At the B2GP-PLYP-D3(BJ)//ωB97X-D3(BJ) level, the gas-phase dissociation NiMe2(tmeda) → NiMe(tmeda) + CH3 (tmeda: tetramethylethylenediamine) (remark: not checked against measurements) shows a bond dissociation energy D_0 of 1.74 eV.

According to B2GP-PLYP-D3(BJ)//ωB97X-D3(BJ), the gas-phase dissociation TeMe(OtBu) → TeMe + OtBu (remark: not checked against measurements) has a bond dissociation energy D_0 of 2.24 eV.

At the PBE0-D3(BJ)//ωB97X-D3(BJ) level, the gas-phase dissociation Mg(NHMe)(NEtMe) → Mg(NHMe) + NEtMe (remark: not checked against measurements) shows a bond dissociation energy D_0 of 2.74 eV.

At the PBE0-D3(BJ)//ωB97X-D3(BJ) level, the gas-phase dissociation SeH(OSiMe3) → Se(OSiMe3) + H (remark: not checked against measurements) shows a bond dissociation energy D_0 of 2.88 eV.